[HISS] monoclinic HfO2 (P21/c), Ti on Hf's site next to interstitial H, net spin 1 μB at charge 0 and 0 μB at charge -1, in a metastable form at charge 0 (remark: one charge is never the lowest (negative U); a lower electronic state was found; such values missed their lab check): optical ionization energy (vertical) for electron detrapping from charge -1 = 5.12 eV